Calculated properties

[LAK on r2SCAN geometries] S-doped GaSb (F-43m, 2.7×10²⁰ cm⁻³, 1.56% of Sb sites substituted), periodic array of neutral dopants, at the undoped r2SCAN+rVV10 lattice, no spin-orbit coupling (remark: not checked against measurements): n/N_D = 1
[TASK on r2SCAN geometries] GaSb (F-43m) with Sn on 1.56% of the Ga sites (2.7×10²⁰ cm⁻³), periodic array of neutral dopants, at the undoped r2SCAN+rVV10 lattice, no spin-orbit coupling (remark: not checked against measurements): n/N_D = 1
[HSE06 on r2SCAN geometries] heavily tellurium-doped InN (P63mc, 6.25% of the nitrogen replaced, 2.0×10²¹ dopant atoms/cm³), periodic array of neutral dopants, at the undoped r2SCAN lattice, no spin-orbit coupling (remark: not checked against measurements): n/N_D = 1, computed E_C − E_V of the undoped host = 0.668 eV
[LAK on r2SCAN geometries] Se-doped InSb (F-43m, 4.5×10²⁰ cm⁻³, 3.12% of Sb sites substituted), periodic array of neutral dopants, at the undoped r2SCAN+rVV10 lattice, no spin-orbit coupling (remark: not checked against measurements): n/N_D = 1
[LAK on r2SCAN geometries] cubic In2O3 (space group Ia-3) in which Si replaces 1.56% of the In atoms (4.8×10²⁰ cm⁻³), periodic array of neutral dopants, site beside 6 O, at the undoped r2SCAN lattice, site symmetry -3, no spin-orbit coupling (remark: not checked against measurements; another form is close in energy, and other methods may prefer it): n/N_D = 1
[r2SCAN meta-GGA] MgZnO2(Pmc21):In_Mg 12.5%, 2.6×10²¹ cm⁻³, ordered alloy, periodic array of neutral dopants, at the undoped r2SCAN lattice, no spin-orbit coupling (remark: not checked against measurements): n/N_D = 1